Within DFT (r2SCAN), AgZnGaS3 (Cm) is found to have a theoretical band gap of 1.25 eV. Within r²SCAN+rVV10, trigonal Al₄Be₆Si₈C₁₁N₄ (P3m1, No. 156) is found to have a volume of 9.4 Å³/atom. Cs2ZnAlAs2I (I-4m2) was studied in DFT (r2SCAN), where its density equals 4.77 g/cm³, its energy above competing phases equals 26 meV/atom and its cohesive energy equals 2.86 eV/atom. Within DFT (r2SCAN), tetragonal In₂Be₃Te₄ (I4̄m2, No. 119) is found to have a net magnetic moment of 0.00 μB/atom. Within r²SCAN+rVV10, hexagonal LaCO₆N (P6̄m2, No. 187) is found to have a volume of 11.6 Å³/atom. Within hybrid DFT (HSE06), Li2ZnTe2 (Fdd2) (carriers: both) is found to have a least vertical distance from the electrons' band to the next, near its edge, in HSE06, up to 5 eV of 0.38 eV, a hole mass in HSE06, in the lightest direction of 0.50 mₑ, a hole mass in HSE06, in the heaviest direction of 0.84 mₑ, an assured density-of-states mass of the holes in HSE06 of 0.64 mₑ, a complexity factor of the holes in HSE06 of 1.0 and an assured complexity factor of the holes in HSE06 of 1.0. trigonal Nd₂CaNS₂ (P3̄m1, No. 164) was studied in DFT (r2SCAN), where its width of the hyperbolic range of photon energy equals 0.73 eV, its chroma C* equals 21, its lightness L* equals 44, its redness a* equals 21, its yellowness b* equals -2 and its least plasma energy over polarisations equals 1.37 eV. Within DFT (r2SCAN), the (011̄1) surface of trigonal VAuCu₂Se₄ (P3̄m1, No. 164) is found to have a surface energy of 0.34 J/m2. Within strained cells' levels (r²SCAN, without spin-orbit coupling), cubic AcP (Fm3̄m, No. 225) (temperature: 600, bands: hse06, carriers: electrons, doping: 19) is found to have an electrons' deformation potential of 5.4 eV. Within DFT (r2SCAN), orthorhombic Ga₂ZnIr₂OsGe₂ (Pnn2, No. 34) is found to have a formation energy of -0.28 eV/atom. Within DFT (r2SCAN), tetragonal In₅Pd₄Ni (P4/mmm, No. 123) is found to have a theoretical band gap of 0.00 eV. Within DFT (r2SCAN), the (213̄0) surface of NiAs-type BeSe (remark: perhaps lowered by a distortion) is found to have a surface energy of 0.16 J/m2. The (001) surface of tetragonal Nd₂LaCaTe₄ (P4/mmm, No. 123) was studied in DFT (r2SCAN), where its surface energy equals 0.44 J/m2. Within r²SCANh, rhombohedral BeZn₃S₄ (R3m, No. 160) is found to have a theoretical band gap of 3.84 eV. Zn2BeO3 (Cmc21) was studied in hybrid DFT (HSE06), where its theoretical least direct gap equals 3.95 eV. Pb3MoO6 (P-1) was studied in DFT (r2SCAN), where its shear modulus equals 10 GPa and its Young's modulus equals 26 GPa.